According to r²SCAN, Co3GeSc2 [#194] has a magnetic moment of 0.6 μ_B/atom.
According to r2SCAN+rVV10, CsN2Pa [#166] has a heat of formation of -1.4 eV per atom.
At the r²SCAN level, Ca7F15GdO [#187] shows a theoretical energy band gap of 3.5 eV.
According to r²SCAN, AlFe2Hf [#225] has a G of 55 GPa and an E of 143 GPa.
According to r²SCAN, a (100) slab of As4Ge3Nb6Ni16 [#139] (no spin) has a surface formation energy of 1.9 J/m^2.
According to r2SCAN+rVV10, Gd4Si3 [#220] has a density of 6.87 g/cc, a cohesion energy of 5.27 eV per atom and an electronic DOS g(EF) of 0.071 per eV per atom.
According to an optimally tuned hybrid (PBE-based), α-Ga2O3 [#167] has a tuned amount of Fock exchange in the short range of 25.2 % and a spread Ω of the Wannier function used in the optimal tuning of 1.19 Å².
According to r2SCAN+U, a (100) slab of Hg4O25Ta4Ti6 [#5] has a VBM depth below vacuum of 6.3 eV.